{"compound": "one Mo atom incorporated in the a-SiC:H network with 42% H", "system": "in the 0 charge state, mean over the most stable site of each cell", "method": "r2SCAN+rVV10 on r2SCAN geometries", "remark": "not checked against measurements; the glass is a bond-switching model", "formation energy with μ_Mo = E(bulk Mo) [eV]": 2.54, "insertion energy relative to an isolated Mo atom [eV]": -3.45}
{"compound": "dimerized Si(100)-(2×1) with one terminal Si-H bond per dimer atom", "system": "etch step (*Si)2(*SiH)SiF + HF(g) → (*Si)(*SiH)SiF2 + *SiH (HF breaking the Si-Si back bond; doped with As; As in place of a subsurface Si, two bonds from the site), 1.18 nm² surface cell", "method": "HSE06-D3(BJ)//r2SCAN+rVV10", "remark": "a state is metallic, and so sensitive to the k-mesh; for very heavy doping, and the dopant's effect is uncertain by about 0.1 eV; its electronic state is in doubt; its k-points omit Γ, so the gap may be too wide", "calculated thin-slab energy gap with the products still on the surface, taking surface states into account [eV]": 0.06}
{"compound": "hexagonal MgB₂", "system": "r2SCAN-optimized geometry", "method": "HSE06 + Boltzmann transport with a constant mean free path", "remark": "not checked against measurements", "three-axis-averaged transverse orbital Δρ/ρ(0) at Bℓ = 100 T nm (ℓ the mean free path) [%]": 0.24, "three-axis-averaged transverse orbital Δρ/ρ(0) at Bℓ = 1000 T nm (ℓ the mean free path) [%]": 15, "longitudinal orbital MR ratio [ρ(B) − ρ(0)]/ρ(0) at Bℓ = 100 T nm, three-axis mean [%]": 0.070, "longitudinal orbital MR ratio [ρ(B) − ρ(0)]/ρ(0) at Bℓ = 1000 T nm, three-axis mean [%]": 4.3}
{"compound": "unimolecular decomposition of WOBr₃(g) to WOBr₂(g) and Br(g)", "method": "ωB97M-V//ωB97X-D3(BJ)", "remark": "not checked against measurements; a ground state's spin is unsure", "bond cleavage energy at 0 K [eV]": 3.05}
{"compound": "InGaZnO₄ in a low-density amorphous state at 4.75 g/cm³", "system": "In atom (bonded to 5 O; 3.92 Å from the defect) at an O vacancy holding one H (charge -1; as H on metal; the missing O was bonded to 1 In, 1 Ga and 1 Zn; nearest metals In at 2.0 Å, Zn at 2.0 Å, Ga at 2.0 Å, Ga at 3.0 Å and Zn at 3.7 Å)", "method": "HSE06 on r2SCAN geometries", "remark": "such values missed their lab check, which had only other elements; a learned potential made the glass; it may ionize in a larger cell; metals trap two of the electrons, and in HSE06 such forms are almost never as stable as charge +1", "¹¹⁵In nuclear quadrupole coupling constant (C_Q) [MHz]": 322}
{"compound": "Co substituting for N in free-standing single-layer h-BN", "method": "rev-vdW-DF2", "remark": "depends on the cell's size; not checked against measurements", "formation energy when neutral (from hcp Co and N2 gas) [eV]": 7.26}
{"compound": "AlAs", "system": "interstitial chlorine atom", "method": "DD-RSH-CAM", "remark": "a lower state may be missing; this method missed its lab check", "highest thermodynamically stable charge state [e]": 1, "lowest stable charge state [e]": -1}
{"compound": "the gas-phase reaction TeMe(OtBu) → TeMe + OtBu", "method": "PBE0-D3(BJ)", "remark": "not checked against measurements; spin-orbit coupling is treated only roughly", "DH_298 (bond dissociation enthalpy) [kJ mol⁻¹]": 205.1, "reaction entropy at a temperature of 298 K and a pressure of 1 bar [J/(mol K)]": 166}
{"compound": "native oxide of Co metal (wurtzite CoO(0001) model, 5.7 bridging OH groups per nm²)", "system": "reaction Hacac → acac* + H* (by O-H scission; Hacac = acetylacetone (enol)), surface cell area 1.40 nm², p = 10 Pa", "method": "transition-state theory on optB88-vdW//r2SCAN+rVV10", "remark": "r2SCAN+rVV10 missed its lab check on sticking probabilities; a higher saddle may lie on the way; the product can fall back, so it assumes a further step that takes 1 s; the saddle may be that of another motion; this method nearly closes the oxide's gap", "log10 of the net rate per site in s⁻¹ at 150 °C, ignoring competing reactions": 4.4, "log10 of the net rate per site in s⁻¹ at 250 °C, ignoring competing reactions": 2.4, "log10 of the net rate per site in s⁻¹ at 350 °C, ignoring competing reactions": -0.2, "log10 of the net rate per site in s⁻¹ at 450 °C, ignoring competing reactions": -2.0}
{"compound": "N at the asymmetric Σ75 52.2° GB with planes (3 4̄ 0)/(2 1̄1 10) in face-centred cubic Cu", "system": "lowest-energy decoration found, 4.17 solute atoms per nm²", "method": "DFT (PBEsol)", "remark": "not checked against measurements; the solute changed the boundary's structure", "segregation energy from its most stable site in bulk Cu, mean per solute atom (negative if bound) [eV]": -0.77}
{"compound": "gas-phase ligand-exchange TS for Rh(CH₂CHCH₂)(CO)₂ + BH₃ → RhH(CO)₂ + BH₂CH₂CHCH₂", "system": "S = 0 pathway, step 2 of 2", "method": "ωB97X-D3(BJ)", "distance between the Rh and C atoms whose bond is broken in the reaction [Å]": 2.31, "MBO of the Rh–C bond that breaks in the reaction": 0.80, "distance between the B and H atoms whose bond is broken in the reaction [Å]": 2.28, "MBO of the B–H bond that breaks in the reaction": 0.04, "r(Rh–H) for the bond made in the reaction [Å]": 1.59, "Mayer bond order for the rhodium–hydrogen bond established in the course of the reaction": 0.83}
{"compound": "amorphous multicomponent oxide with In, Ga and Zn cations in a mole ratio of 1:1:4", "system": "O atom (bonded to 2 Ga and 2 Zn; 2.70 Å from the defect) at an O vacancy holding two H (charge +2; as one H on metal and a hydroxyl; the missing O was bonded to 2 Ga and 1 Zn; nearest metals Ga at 1.8 Å, Zn at 1.9 Å, Ga at 2.0 Å, Ga at 3.2 Å and Ga at 3.4 Å)", "method": "DFT (r2SCAN)", "remark": "such values missed their lab check; a learned potential made the glass", "¹⁷O quadrupole coupling C_Q (eQV_zz/h) [MHz]": 4.08, "quadrupolar asymmetry parameter ηQ": 0.31}
{"compound": "single Ir atom on freestanding 1H-phase WSe₂ monolayer with both Se atoms removed from each of two neighbouring columns", "method": "rev-vdW-DF2 on r2SCAN+rVV10 geometries", "remark": "the same calculation in r2SCAN+rVV10 missed its lab check; the top is a crossing of two electronic states", "penetration transition-state energy vs. free atom [eV]": -6.13, "energy of the penetration transition state referenced to the adatom on the pristine sheet [eV]": -3.31}
{"compound": "clean Mo(110)", "system": "C atom (bonded to 2 H and 2 C; C-C 1.52 Å) of intact adsorbed BuNH2, surface concentration Γ = 0.89 nm⁻²", "method": "PBEsol ΔSCF on r2SCAN+rVV10 geometries", "remark": "its lab check passed, but had no case like this; the hole is probably overscreened in this small cell", "C 1s BE (vs. EF, one-point calibration to experiment) [eV]": 285.11}
{"compound": "vitreous Al₃O₃N", "system": "reaction Al-O + H2O → Al-OH + H-O of one molecule with one Al-O bond, mean of representative bonds, n = 2", "method": "PBE0-D3(BJ) on r2SCAN+rVV10 geometries", "remark": "barely checked against measurements; a learned potential made the glass; probably about 0.2 eV too low, to judge by coupled cluster on molecules; the search is unsure in glasses with a metal; many such bonds gave no path; the molecule may have easier ways to react; at some sites the attacked bond doesn't fully break; at some sites it includes a lasting rearrangement of the glass", "saddle-point energy (isolated molecule + pristine glass taken as zero) [eV]": 1.57}
{"compound": "a-SiO₂ with a low mass density", "system": "reaction Si-O + H2O → Si-OH + H-O of one molecule with one Si-O bond, one bond selected for low TS and product energies, r = 1.63 Å, CN(attacked Si) = 4 O, CN(leaving O) = 2 Si, angle at the leaving atom 160°", "method": "transition-state theory on r2SCAN+rVV10", "remark": "not checked against measurements; the glass is a bond-switching model; no tunnelling or back reaction", "common logarithm of the preexponential factor A in s⁻¹ (T = 900 °C, zero-point contribution included)": 13.1}